First-principles data

1. tetragonal HoAu2 (I4/mmm, tetragonal): r²SCAN (remark: doubtful) DOS within ~0.2 eV of EF 2.034 states/eV per atom, average vF 1.480 10⁵ m/s, spin polarization near EF -83.93 %
2. Ni2AuIn4, (10-11) thin film, thickness: approx. 7 Å, indexing: ordered cell, substitution: Ag for outermost In: HSE06 DOS within ~0.2 eV of EF 0.395 states/eV per atom
3. Ir2Rh, (001) film, about 11 Å thick: PBEsol DOS within ~0.2 eV of EF 1.118 states/eV per atom
4. CrCo2Ge (Fm-3m), (110) surface, 8.0 Å film: HSE06 DOS within ~0.2 eV of EF 0.174 states/eV per atom, spin polarization near EF 79.59 %, maximum local spin moment 3.333 μ_B
5. TiFe2Ga (Fm-3m), (110) surface, 4.1 Å film: r²SCAN DOS within ~0.2 eV of EF 0.700 states/eV per atom, spin polarization near EF -60.39 %, maximum local spin moment 2.410 μ_B
6. tetragonal Ti6MoCu (100) (I4/mmm, tetragonal), thickness t = 10.7 Å: SOGGA DOS within ~0.2 eV of EF 1.241 states/eV per atom
7. monoclinic ZrSeTe (Cm, monoclinic), freestanding sheet, 2-layer-thick film: rVV10 DOS within ~0.2 eV of EF 0.218 states/eV per atom
8. CoPt2Ni (I4/mmm), (100) surface, 9.4 Å film: MVS DOS within ~0.2 eV of EF 1.195 states/eV per atom, spin polarization near EF -80.04 %, maximum local spin moment 2.320 μ_B
9. RuPt3 (P4/mmm): r2SCAN+SOC (remark: doubtful) DOS within ~0.2 eV of EF 1.087 states/eV per atom
10. RhNiCu4 (P4/mmm): r²SCAN DOS within ~0.2 eV of EF 0.791 states/eV per atom, G_Hill 61.37 GPa, E_Hill 166.1 GPa, stiffness matrix element C11 265.4 GPa, stiffness matrix element C12 137.2 GPa, stiffness matrix element C13 171.8 GPa
11. orthorhombic LaNi3Zn2 (110) (Cmcm, orthorhombic), thickness t = 6.1 Å: PBEsol DOS within ~0.2 eV of EF 0.682 states/eV per atom
12. hexagonal Nb2CN (11-20) (P6_3/mmc, hexagonal), thickness t = 7.8 Å: HSE06 DOS within ~0.2 eV of EF 0.402 states/eV per atom
13. tetragonal Sc2BiO2 (101) (I4/mmm, tetragonal), thickness t = 7.0 Å: MS-B86bl (remark: doubtful) DOS within ~0.2 eV of EF 0.207 states/eV per atom
14. tetragonal InAl5 (110) (P4/mmm, tetragonal), thickness t = 10.4 Å: HSE06 DOS within ~0.2 eV of EF 0.379 states/eV per atom
15. Nb2In5, (100) film, about 10 Å thick: HSE06 DOS within ~0.2 eV of EF 0.640 states/eV per atom
16. trigonal CuGaTe2 (copper gallium telluride) (P3m1, trigonal): r²SCAN DOS within ~0.2 eV of EF 0.185 states/eV per atom, average vF 3.050 10⁵ m/s